Computed values

Compound	System	Functional	Remark	Reactant-complex free energy at 25 °C, referenced to the free reactants [kJ/mol]	G(TS1) − G(separated reactants) for Mo–O formation at 25 °C [kJ/mol]	Relative Gibbs energy ΔG of the intermediate (bond uncleaved, incoming non-water group bound to the metal, 25 °C, separated reactants as zero) [kJ/mol]	Gibbs free energy of the product complex relative to the separated reactants at 25 °C [kJ/mol]
aqueous MoO₂(OH)-OMoO₂OH + H₂SO₄ reaction (Mo–O cleavage, MoO₃ cluster model)	route starting with metal binding of the new group, in 1 M pre-associated etchant with 3 extra explicit solvent waters	LC-ωPBE-D3(BJ)/SMD//B3LYP-D4	this method missed its lab check; includes the metal's uptake of water; the metal may hold too few waters; forms with a further bridge, which can be much lower, were left out	18.1	40.6	-6.8	38.7